Q: What does PET-OMAD-S (machine-learned potential) give for Ir8Li3HgGe4 [I4/mmm]?
A: The ΔEf is -0.11 eV/atom.